compound  space group  theory  average electron effective mass [m0]
rhombohedral ordered Cd0.125Zn0.875Te  R3m, No. 160  r²SCAN  0.11